Computed values

r2SCAN gives Co2NiInC [P4/mmm, #123] an EFG tensor eigenvalue Vzz for Co of -2.19 ×10²¹ V/m², an asymmetry parameter η of the Co EFG tensor of 0.50, a magnitude of e²qQ/h at the Co site of 22.2 MHz, a position of the highest-frequency peak in the cobalt NQR spectrum of 4.64 MHz, an EFG tensor eigenvalue Vzz for Ni of 1.62 ×10²¹ V/m² and an asymmetry parameter η of the Ni EFG tensor of 0.00.
r²SCAN+rVV10 gives Tl2AuInBr6 [P1, #1] an EFG tensor eigenvalue Vzz for In of 5.80 ×10²¹ V/m², an asymmetry parameter η of the In EFG tensor of 0.67, a magnitude of e²qQ/h at the In site of 108 MHz and a position of the highest-frequency peak in the indium NQR spectrum of 17.4 MHz.
r2SCAN gives Na6RuF12 [P-1, #2] an EFG tensor eigenvalue Vzz for Ru of -1.68 ×10²¹ V/m², an asymmetry parameter η of the Ru EFG tensor of 0.38, a magnitude of e²qQ/h at the Ru site of 18.7 MHz and a position of the highest-frequency peak in the ruthenium NQR spectrum of 5.45 MHz.
r²SCAN+rVV10 gives NaCdSbTe3 [P21/m, #11] an EFG tensor eigenvalue Vzz for Na of -0.26 ×10²¹ V/m², an asymmetry parameter η of the Na EFG tensor of 0.85, a magnitude of e²qQ/h at the Na site of 0.645 MHz, a position of the highest-frequency peak in the sodium NQR spectrum of 0.359 MHz, an EFG tensor eigenvalue Vzz for Cd of -3.59 ×10²¹ V/m² and an asymmetry parameter η of the Cd EFG tensor of 0.80.
r2SCAN predicts that AgGaO(SO4) [C2/c, #15] has an EFG tensor eigenvalue Vzz for S of 1.15 ×10²¹ V/m², an asymmetry parameter η of the S EFG tensor of 0.14, a magnitude of e²qQ/h at the S site of 1.93 MHz and a position of the highest-frequency peak in the sulfur NQR spectrum of 0.966 MHz.
r2SCAN gives Ir2FeGa [P4/mmm, #123] an EFG tensor eigenvalue Vzz for Fe of -0.33 ×10²¹ V/m², an asymmetry parameter η of the Fe EFG tensor of 0.00, an EFG tensor eigenvalue Vzz for Ga of -1.97 ×10²¹ V/m², an asymmetry parameter η of the Ga EFG tensor of 0.00, a magnitude of e²qQ/h at the Ga site of 8.15 MHz and a position of the highest-frequency peak in the gallium NQR spectrum of 4.07 MHz.
r2SCAN gives TlCu4S3 [P4/mmm, #123] an EFG tensor eigenvalue Vzz for Tl of 0.80 ×10²¹ V/m², an asymmetry parameter η of the Tl EFG tensor of 0.00, an EFG tensor eigenvalue Vzz for Cu of -3.75 ×10²¹ V/m², an asymmetry parameter η of the Cu EFG tensor of 0.21, a magnitude of e²qQ/h at the Cu site of 19.9 MHz and a position of the highest-frequency peak in the copper NQR spectrum of 10.0 MHz.
r²SCAN+U predicts that FrCoO2 [Cmcm] has an EFG tensor eigenvalue Vzz for O of 2.11 ×10²¹ V/m², an asymmetry parameter η of the O EFG tensor of 0.40, a magnitude of e²qQ/h at the O site of 1.31 MHz and a position of the highest-frequency peak in the oxygen NQR spectrum of 0.380 MHz.
r²SCAN+rVV10 predicts that SnOF2 [Pca21, #29] has an EFG tensor eigenvalue Vzz for Sn of -15.1 ×10²¹ V/m², an asymmetry parameter η of the Sn EFG tensor of 0.46, an EFG tensor eigenvalue Vzz for O of -11.2 ×10²¹ V/m², an asymmetry parameter η of the O EFG tensor of 0.18, a magnitude of e²qQ/h at the O site of 6.92 MHz and a position of the highest-frequency peak in the oxygen NQR spectrum of 2.06 MHz.
r2SCAN gives LiCdZnF6 [P42nm, #102] an EFG tensor eigenvalue Vzz for Zn of 3.72 ×10²¹ V/m², an asymmetry parameter η of the Zn EFG tensor of 0.08, a magnitude of e²qQ/h at the Zn site of 11.0 MHz and a position of the highest-frequency peak in the zinc NQR spectrum of 3.29 MHz.
r²SCAN+U gives Ba2CoO4 [P21/c] an EFG tensor eigenvalue Vzz for Co of 2.65 ×10²¹ V/m², an asymmetry parameter η of the Co EFG tensor of 0.55, a magnitude of e²qQ/h at the Co site of 26.9 MHz and a position of the highest-frequency peak in the cobalt NQR spectrum of 5.59 MHz.
r2SCAN gives BaCuScSe3 [Cmcm, #63] an EFG tensor eigenvalue Vzz for Ba of -2.42 ×10²¹ V/m², an asymmetry parameter η of the Ba EFG tensor of 0.81, a magnitude of e²qQ/h at the Ba site of 13.8 MHz, a position of the highest-frequency peak in the barium NQR spectrum of 7.62 MHz, an EFG tensor eigenvalue Vzz for Cu of -0.57 ×10²¹ V/m² and an asymmetry parameter η of the Cu EFG tensor of 0.55.
r2SCAN predicts that ZnIn6Ga3 [P21/c, #14] has an EFG tensor eigenvalue Vzz for Zn of -1.43 ×10²¹ V/m², an asymmetry parameter η of the Zn EFG tensor of 0.13, a magnitude of e²qQ/h at the Zn site of 4.21 MHz and a position of the highest-frequency peak in the zinc NQR spectrum of 1.26 MHz.
r2SCAN gives Ra2Am(BO3)2 [C2/m, #12] an EFG tensor eigenvalue Vzz for Ra of 28.2 ×10²¹ V/m², an asymmetry parameter η of the Ra EFG tensor of 0.13, an EFG tensor eigenvalue Vzz for B of 2.58 ×10²¹ V/m², an asymmetry parameter η of the B EFG tensor of 0.04, a magnitude of e²qQ/h at the B site of 2.53 MHz and a position of the highest-frequency peak in the boron NQR spectrum of 1.27 MHz.
r²SCAN+rVV10 gives BaLaCuS3 [Pnma, #62] an EFG tensor eigenvalue Vzz for Ba of 2.02 ×10²¹ V/m², an asymmetry parameter η of the Ba EFG tensor of 0.17, a magnitude of e²qQ/h at the Ba site of 11.5 MHz, a position of the highest-frequency peak in the barium NQR spectrum of 5.78 MHz, an EFG tensor eigenvalue Vzz for La of 6.45 ×10²¹ V/m² and an asymmetry parameter η of the La EFG tensor of 0.26.
r2SCAN gives K4As2O7 [C2/c, #15] an EFG tensor eigenvalue Vzz for As of 15.8 ×10²¹ V/m², an asymmetry parameter η of the As EFG tensor of 0.09, a magnitude of e²qQ/h at the As site of 119 MHz and a position of the highest-frequency peak in the arsenic NQR spectrum of 59.5 MHz.